Simulation summary

CaMgSiO₄ olivine by HSE06 → ion-clamped dielectric constant 2.67, optical refractive index 1.63, double refraction 0.004, sub-bandgap reflectance 0.058, electronic polarizability 7.26 Å³ per formula unit [measured: refractive index = 1.649 (monticellite (olivine type), at 589 nm), size of the birefringence = 0.017 (monticellite, at 589 nm)]
NaCN₂H (Pbcm) by r2SCAN → ion-clamped dielectric constant 2.48, vibrational part of the static dielectric constant 3.33, optical refractive index 1.57, double refraction 0.290, sub-bandgap reflectance 0.050, electronic polarizability 4.55 Å³ per formula unit